Simulation summary

Within PBEsol, Ti substituting for Nb (site 2 of 2) in LaYNb2O8 (C2) (1 in 4) is found to have a total magnetic moment per cell of 0.926 Bohr magnetons and a largest local spin magnetic moment μ_spin of 0.128 Bohr magnetons. Within PBE, substitutional Hg on the Al site (HgAl) in indium gallium aluminum arsenide (In₂Ga₃AlAs₆) (P3m1) (1/4 substitution) (remark: doubtful: the moment doesn't fit the electron count, so bands are partly filled on this k-mesh) is found to have a total magnetic moment per cell of 0.775 Bohr magnetons and a largest local spin magnetic moment μ_spin of 0.059 Bohr magnetons. Substitutional Sb on the Zn site (SbZn) (site 2 of 2) in cadmium zinc telluride (CdZnTe₂) (P1) (1/8 substitution) was studied in PBE, where its total magnetic moment per cell equals 0.999 Bohr magnetons and its largest local spin magnetic moment μ_spin equals 0.257 Bohr magnetons. Substitutional Bi on the Mo site (BiMo) in molybdenite (molybdenum disulphide) (P6₃/mmc) (+1% biaxial strain in the (0001) plane, 1/8 doping) was studied in PBE (remark: doubtful), where its total magnetic moment per cell equals 0.995 Bohr magnetons. Within PBE, a neutral Sc vacancy (site 2 of 2) in YSc2InN4 (I-4m2) (32-atom cell) (remark: doubtful: the moment doesn't fit the electron count, so bands are partly filled on this k-mesh) is found to have a total magnetic moment per cell of 1.476 Bohr magnetons and a largest local spin magnetic moment μ_spin of 0.140 Bohr magnetons. A neutral vacancy on the P sublattice (VP) in boron phosphide (P6₃/mmc) (48 atoms/cell) was studied in LDA (remark: doubtful), where its total magnetic moment per cell equals 0.001 Bohr magnetons and its largest local spin magnetic moment μ_spin equals 0.000 Bohr magnetons. A neutral vacancy on the P sublattice (VP) in B₄SbP₃ (P4̄3m) (32 atoms/cell) was studied in MS2, where its total magnetic moment per cell equals 1 Bohr magnetons and its largest local spin magnetic moment μ_spin equals 0.036 Bohr magnetons. Bi substituting for Mo (next to 2 Se and 4 Te) in MoSeTe (Pmma) (1 in 8) was studied in PBE0 (remark: doubtful), where its total magnetic moment per cell equals 0.000 Bohr magnetons and its largest local spin magnetic moment μ_spin equals 0.000 Bohr magnetons. Within PBE, Ti substituting for Sc (4-fold site) in ScAlO3 (Cm) (25% Ti) is found to have a total magnetic moment per cell of 1 Bohr magnetons and a largest local spin magnetic moment μ_spin of 0.651 Bohr magnetons. Mn substituting for Ti in D019 Ti3Ga (P63/mmc) (1 in 18) was studied in r²SCAN+rVV10 (remark: doubtful: the moment doesn't fit the electron count, so bands are partly filled on this k-mesh), where its total magnetic moment per cell equals 1.723 Bohr magnetons and its largest local spin magnetic moment μ_spin equals 3.514 Bohr magnetons. Substitutional In on the Sn site (InSn) in tin molybdenum sulfide (SnMoS₄) (P6̄m2) (25% In doping) was studied in PBE+D3(BJ) (remark: doubtful), where its total magnetic moment per cell equals 0.170 Bohr magnetons and its largest local spin magnetic moment μ_spin equals 0.015 Bohr magnetons. Within PBEsol+D3, a neutral vacancy on the P sublattice (VP) in Ga₄As₃P (P4̄3m) (32 atoms/cell) (remark: doubtful) is found to have a total magnetic moment per cell of 0.327 Bohr magnetons and a largest local spin magnetic moment μ_spin of 0.029 Bohr magnetons. Within vdW-DF-cx, substitutional Se on the I site (SeI) (site 3 of 6) in 6H-cadmium(II) iodide (P3m1) (4.17% Se doping) is found to have a total magnetic moment per cell of 0.999 Bohr magnetons and a largest local spin magnetic moment μ_spin of 0.465 Bohr magnetons. A neutral O vacancy (next to 2 Al) in Pb2AlNbO6 (P4/mmm) (30-atom cell) was studied in PW91 (remark: doubtful), where its total magnetic moment per cell equals 0.339 Bohr magnetons and its largest local spin magnetic moment μ_spin equals 0.037 Bohr magnetons. Within HSE06@PBE, Mo substituting for Nb in Li2NbAsO6 (R3) (1 in 4) (remark: doubtful) is found to have a total magnetic moment per cell of 1 Bohr magnetons. Within PBEsol, a neutral vacancy on the Zr sublattice (VZr) in barium zirconium titanium oxide (Ba₂ZrTiO₆) (Fm3̄m) (40 atoms/cell) (remark: doubtful: the moment doesn't fit the electron count, so bands are partly filled on this k-mesh) is found to have a total magnetic moment per cell of 3.333 Bohr magnetons and a largest local spin magnetic moment μ_spin of 0.345 Bohr magnetons. A neutral O vacancy (site 1 of 2) in Sr2TiMnO6 (I4/m) (40-atom cell) was studied in LDA, where its total magnetic moment per cell equals 12 Bohr magnetons and its largest local spin magnetic moment μ_spin equals 2.643 Bohr magnetons. Within PBE+D3(BJ), a neutral vacancy on the H sublattice (VH) in lithium hydride (R3̄m) ((111)-oriented, in-plane biaxial strain of -2.4%, supercell size 54 atoms) is found to have a total magnetic moment per cell of 1 Bohr magnetons and a largest local spin magnetic moment μ_spin of 0.033 Bohr magnetons. Br substituting for S in Cs2CrS2 (Ibam) (25% Br) was studied in LDA, where its total magnetic moment per cell equals 8.996 Bohr magnetons and its largest local spin magnetic moment μ_spin equals 3.771 Bohr magnetons. Within PBEsol, P substituting for S in MgCdSSe (R3m) (1 in 7) is found to have a total magnetic moment per cell of 0.999 Bohr magnetons and a largest local spin magnetic moment μ_spin of 0.246 Bohr magnetons. Within r²SCAN, a neutral vacancy on the vanadium sublattice (v_V) in magnesium metavanadate (C2/m) (27 atoms/cell) is found to have a total magnetic moment per cell of 1 Bohr magnetons and a largest local spin magnetic moment μ_spin of 0.838 Bohr magnetons. Substitutional P on the O site (PO) in HT-LCO (1/14 substitution) was studied in PBE, where its total magnetic moment per cell equals 0.969 Bohr magnetons and its largest local spin magnetic moment μ_spin equals 0.182 Bohr magnetons. Within r²SCAN, a neutral vacancy on the Na sublattice (VNa) (4-fold site) in disodium chromate (Cmcm) (28 atoms/cell) (remark: doubtful) is found to have a total magnetic moment per cell of 1 Bohr magnetons. A neutral vacancy on the N sublattice (VN) in willemite-II silicon nitride (28 atoms/cell) was studied in r²SCAN, where its total magnetic moment per cell equals 1 Bohr magnetons and its largest local spin magnetic moment μ_spin equals 0.049 Bohr magnetons. Substitutional N on the O site (NO) (site 2 of 6) in hafnium zirconium titanium oxide (Hf₂ZrTiO₈) (Pmm2) (1/16 substitution) was studied in PBE, where its total magnetic moment per cell equals 1 Bohr magnetons and its largest local spin magnetic moment μ_spin equals 0.516 Bohr magnetons. Neutral Cu at an interstitial site (Cuᵢ) in scandium aluminum nitride (ScAlN₂) (P3m1) (36 atoms/cell) was studied in PBE, where its total magnetic moment per cell equals 1 Bohr magnetons and its largest local spin magnetic moment μ_spin equals 0.145 Bohr magnetons. Within r²SCAN, a neutral B vacancy in BaInBO3F2 (P-62c) (48-atom cell) is found to have a total magnetic moment per cell of 3 Bohr magnetons and a largest local spin magnetic moment μ_spin of 0.694 Bohr magnetons. Within PBE+D4, a neutral As-on-Ga antisite (AsGa) in AlGaAsSb (R3m) (biaxial ε∥ = +0.8%, (0001) plane in the ordered lattice's basis, cell size 28 atoms) (remark: doubtful) is found to have a total magnetic moment per cell of 0.248 Bohr magnetons and a largest local spin magnetic moment μ_spin of 0.028 Bohr magnetons. Fe substituting for Ga (site 1 of 3) in Ga5AlN6 (R3) (10% Fe) was studied in PBEsol, where its total magnetic moment per cell equals 5 Bohr magnetons and its largest local spin magnetic moment μ_spin equals 3.429 Bohr magnetons. Substitutional Si on the Al site (SiAl) in scandium indium aluminum oxide (Sc₂InAlO₆) (R3) (1/4 substitution) was studied in PBEsol (remark: doubtful), where its total magnetic moment per cell equals 0.230 Bohr magnetons and its largest local spin magnetic moment μ_spin equals 0.007 Bohr magnetons. A neutral N vacancy (next to 1 Ge and 2 Si) in Ge3Si3N8 (R3) (28-atom cell) was studied in RPBE, where its total magnetic moment per cell equals 1 Bohr magnetons and its largest local spin magnetic moment μ_spin equals 0.427 Bohr magnetons. Within PBEsol, In substituting for Ge in Ge2SiN4 (I-42d) (1 in 8) is found to have a total magnetic moment per cell of 1 Bohr magnetons and a largest local spin magnetic moment μ_spin of 0.101 Bohr magnetons.